Calculations on the neutral hafnium vacancy in AgPt6Hf in P4/mmm (supercell size: 32 atoms) with HSE06 yield a density of states within about 0.4 eV of the Fermi level of 0.692 states/eV per atom.
With HSE06, we obtain for Ag substituting for Ir (next to 12 Ir) in MoIr7 in Fm-3m (1 in 28) a density of states within about 0.4 eV of the Fermi level of 0.591 states/eV per atom.
With r2SCAN, we obtain for In3GaN2As2 in Cmm2 a density of states within about 0.4 eV of the Fermi level of 0.125 states/eV per atom.
Calculations on CoMn2Ba3O9 in R3m with r2SCAN yield a density of states within about 0.4 eV of the Fermi level of 0.220 states/eV per atom, a spin polarisation near the Fermi level of -91.50 % and a largest spin moment on one atom of 2.553 μB.
Calculations on titanium substituting for zirconium (9-fold site) in Ni2Zr2Si3 in P21/m (1/8 substitution) with LDA yield a density of states within about 0.4 eV of the Fermi level of 0.498 states/eV per atom.
Calculations on Al9Pt3Ir3W8Mo in P1 with r2SCAN yield a density of states within about 0.4 eV of the Fermi level of 0.680 states/eV per atom and an energy of mixing from Mo3IrPtAl3 and W3IrPtAl3 in the P3 structure of 0.662 meV/atom.
With PBEsol, we obtain for scandium substituting for strontium (site 3 of 4) in Ca3Sr7 in C2/m (doped with 2.86% scandium) a density of states within about 0.4 eV of the Fermi level of 1.403 states/eV per atom.
With MGGAC, we obtain for Al2Rh2Ca in P4/nmm a density of states within about 0.4 eV of the Fermi level of 0.362 states/eV per atom.
With HSE06, we obtain for SnCuPd2 in P4/mmm a density of states within about 0.4 eV of the Fermi level of 0.308 states/eV per atom.
With SOGGA11, we obtain for Ti8FeCoRh2 in I4/mmm a density of states within about 0.4 eV of the Fermi level of 1.022 states/eV per atom and an energy of mixing from Ti4CoRh and Ti4FeRh in the P4/mmm structure of 0.215 meV/atom.
Calculations on selenium substituting for tellurium in ZnY6Te2 in P-62m (1/6 substitution) with PBEsol yield a density of states within about 0.4 eV of the Fermi level of 1.219 states/eV per atom.
With r2SCAN, we obtain for tantalum substituting for scandium in rock-salt scandium monoselenide (1/16 substitution) a density of states within about 0.4 eV of the Fermi level of 0.595 states/eV per atom.